Task: estimate the DFT (PBEsol) result for Ar on Mo's site at the ⟨100⟩ edge dislocation in Mo in Im-3m (Burgers vector ⟨100⟩, line along ⟨011⟩, glide plane (011), one defect per 8.9 Å of line).
Answer: nearest-neighbor distance of Ar at the dislocation core 2.55 Å, Löwdin charge on Ar at the dislocation core 0.30 e, lowest-energy site to core center distance 1.4 Å and excess Voronoi volume of its most stable site in the clean dislocation core 23.7 %

Q: What does DFT (PBEsol) give for Ar replacing Ta at a ⟨100⟩ dislocation of edge character in cubic Ta in Im-3m (Burgers vector b = ⟨100⟩, ξ = ⟨011⟩, glide on (011), linear defect density of 1 per 9.3 Å)?
A: The nearest-neighbor distance of Ar at the dislocation core is 2.72 Å, the Löwdin charge on Ar at the dislocation core is 0.36 e, the lowest-energy site to core center distance is 1.9 Å and the excess Voronoi volume of its most stable site in the clean dislocation core is 23.6 %.